Calculated properties

With HSE06, we obtain for the point defect Co(Sn) in α-stannous oxide (remark: this method missed its lab check) a stable dopant charge state q (the only one) of 0.00 e.

Calculations on the point defect Al(In) in zinc-blende indium(III) phosphide (space group #216) with HSE06 yield a stable dopant charge state q (the only one) of 0.00 e.

Calculations on the point defect C(Ge) in GeSi3 (space group #115) (chemically ordered alloy) with HSE06 (remark: this method missed its lab check) yield a stable dopant charge state q (the only one) of 0.00 e.

Calculations on the point defect Pt(i) in rhombohedral germanium monotelluride with r²SCAN+rVV10 with HSE06 band edges (remark: a lower state may be missing; a further charge may be stable; this method missed its lab check) yield a stable dopant charge state q (the only one) of 0.00 e.

Calculations on the point defect Pb(Ge) in diamond-cubic germanium with r²SCAN with HSE06 band edges (remark: this method missed its lab check) yield a stable dopant charge state q (the only one) of 0.00 e.

With r²SCAN with HSE06 band edges, we obtain for Ge on Ti's site in cubic SrTiO3 (space group Pm-3m) (remark: a further charge may be stable) a stable dopant charge state q (the only one) of 0.00 e.

Calculations on the point defect K(i) in 4H-carborundum (space group #186) with r²SCAN with HSE06 band edges (remark: the carriers may be the host's own; a lower state may be missing; a further charge may be stable) yield a stable dopant charge state q (the only one) of 1 e.

Calculations on La on Al's site in YAl3N4 (space group Cm) (an ordered alloy, on the 2a site with 4 N neighbours at a mean 1.96 Å) with r²SCAN with HSE06 band edges yield a stable dopant charge state q (the only one) of 0.00 e.